We ran HSE06 on r2SCAN geometries on an O atom (bonded to 2 In, 1 Ga and 1 Zn; 3.64 Å from the defect) at interstitial H (charge +1; as a hydroxyl; nearest metals Ga at 2.4 Å, Zn at 2.5 Å, Ga at 3.2 Å, Ga at 3.3 Å and In at 3.4 Å) in amorphous InGaZnO4 (cooled at 270 K/ps) (remark: such values missed their lab check; a learned potential made the glass) and found that its C_Q(¹⁷O) is 1.08 MHz.

When an O atom (bonded to 4 In at 2.12 to 2.49 Å) in amorphous indium gallium zinc oxide with an atomic ratio of In:Ga:Zn = 10:1:1 (defect-free, quenched sample 6) is calculated with r2SCAN with semicore states (remark: such values missed their lab check; a learned potential made the glass), the C_Q(¹⁷O) is -3.28 MHz.

We ran LAK on r2SCAN geometries on an O atom (bonded to 2 Ga and 1 Zn; 1.61 Å from the defect) at interstitial H (charge -1; as a hydroxyl; nearest metals Ga at 2.4 Å, Ga at 2.5 Å, Ga at 2.5 Å, Ga at 2.6 Å and Zn at 2.6 Å) in amorphous oxide of Ga and Zn in the atomic ratio 5:1 (remark: such values missed their lab check; a learned potential made the glass; metals trap two of the electrons; includes a lasting rearrangement of the glass) and found that its C_Q(¹⁷O) is 4.00 MHz.

We ran HSE06 on r2SCAN geometries on an O atom (bonded to 2 Ga and 1 Zn; 2.93 Å from the defect) at an O vacancy holding one H (charge +1; as H on metal; the missing O was bonded to 1 Ga and 3 Zn; nearest metals Zn at 2.0 Å, Zn at 2.0 Å, Ga at 2.1 Å, Zn at 2.1 Å and Ga at 3.2 Å) in amorphous Ga-Zn oxide (Ga:Zn = 1:1) (remark: such values missed their lab check; a learned potential made the glass) and found that its C_Q(¹⁷O) is 4.71 MHz.

We ran HSE06 on r2SCAN geometries on an O atom (bonded to 3 Ga; 3.55 Å from the defect) at interstitial H (charge -1; as a hydroxyl; nearest metals Ga at 2.5 Å, Ga at 2.5 Å, Ga at 2.7 Å, Ga at 3.2 Å and Ga at 3.2 Å) in Ga2O3 (amorphous) (remark: such values missed their lab check; a learned potential made the glass; metals trap two of the electrons) and found that its C_Q(¹⁷O) is 5.65 MHz.

When an O atom (neighbours Zn at 2.00 Å (which has 4 O), In at 2.11 Å (5 O), Zn at 2.15 Å (4 O), In at 2.22 Å (5 O); 3.76 Å from the defect) at an O vacancy holding one H (charge -1; as H on metal; the missing O was bonded to 2 In and 2 Zn; nearest metals In at 1.6 Å, In at 2.0 Å, Zn at 2.1 Å, Zn at 3.2 Å and Zn at 3.5 Å) in amorphous indium gallium zinc oxide with an atomic ratio of In:Ga:Zn = 5:1:3 is calculated with DFT (r2SCAN) (remark: such values missed their lab check; a learned potential made the glass; metals trap two of the electrons, and in HSE06 such forms are almost never as stable as charge +1), the C_Q(¹⁷O) is 2.70 MHz and the asymmetry parameter η of the electric field gradient tensor is 0.86.

When an O atom (bonded to 2 In and 2 Ga; 3.41 Å from the defect) at an O vacancy (charge 0; the missing O was bonded to 4 In; nearest metals In at 1.7 Å, In at 1.9 Å, In at 2.3 Å, In at 2.4 Å and Ga at 3.5 Å) in amorphous In-Ga oxide (In:Ga = 2:1) is calculated with LAK on r2SCAN geometries (remark: such values missed their lab check; a learned potential made the glass; it may ionize in a larger cell; the sign means little, as η is near 1), the C_Q(¹⁷O) is 3.18 MHz.

We ran LAK on r2SCAN geometries on an O atom (bonded to 1 In and 2 Ga; 1.86 Å from the defect) at interstitial H (charge +1; as a hydroxyl; nearest metals Ga at 2.4 Å, Ga at 2.4 Å, Ga at 2.7 Å, In at 3.1 Å and Ga at 3.1 Å) in amorphous indium gallium zinc oxide with an atomic ratio of In:Ga:Zn = 1:4:1 (remark: such values missed their lab check; a learned potential made the glass) and found that its C_Q(¹⁷O) is 4.02 MHz.

When an O atom (bonded to 1 In, 1 Ga and 1 Zn; 2.98 Å from the defect) at interstitial H (charge -1; as a hydroxyl; nearest metals In at 2.6 Å, In at 2.7 Å, Ga at 2.7 Å, In at 2.8 Å and In at 3.0 Å) in amorphous In-Ga-Zn oxide (In:Ga:Zn = 2:1:2) is calculated with HSE06 on r2SCAN geometries (remark: such values missed their lab check; a learned potential made the glass; it may ionize in a larger cell; metals trap two of the electrons, and in HSE06 such forms are almost never as stable as charge +1; includes a lasting rearrangement of the glass; the sign means little, as η is near 1), the C_Q(¹⁷O) is 3.24 MHz.

We ran HSE06 on r2SCAN geometries on an O atom (bonded to 2 In and 2 Zn; 3.89 Å from the defect) at an O vacancy holding two H (charge +2; as one H on metal and a hydroxyl; the missing O was bonded to 1 In and 3 Zn; nearest metals Zn at 1.7 Å, In at 1.9 Å, Zn at 2.2 Å, Zn at 2.7 Å and In at 3.3 Å) in amorphous oxide of In and Zn in the atomic ratio 1:2 (remark: such values missed their lab check; a learned potential made the glass) and found that its C_Q(¹⁷O) is -3.20 MHz.

We ran DFT (r2SCAN) on an O atom (bonded to 2 Ga and 1 Zn; 2.91 Å from the defect) at an O vacancy holding one H (charge +1; as H on metal; the missing O was bonded to 1 In and 2 Ga; nearest metals Ga at 1.8 Å, Ga at 2.2 Å, In at 3.3 Å, In at 3.4 Å and Ga at 3.5 Å) in amorphous indium gallium zinc oxide with an atomic ratio of In:Ga:Zn = 1:2:1 (remark: such values missed their lab check; a learned potential made the glass) and found that its C_Q(¹⁷O) is 5.66 MHz and its asymmetry parameter η of the electric field gradient tensor is 0.53.

We ran HSE06 on r2SCAN geometries on an O atom (bonded to 1 In and 2 Zn; 3.63 Å from the defect) at an O vacancy holding one H (charge +1; as H on metal; the missing O was bonded to 4 In; nearest metals In at 2.1 Å, In at 2.2 Å, In at 2.4 Å, In at 2.7 Å and Zn at 3.0 Å) in amorphous indium gallium zinc oxide with an atomic ratio of In:Ga:Zn = 2:1:3 (remark: such values missed their lab check; a learned potential made the glass) and found that its C_Q(¹⁷O) is 5.44 MHz.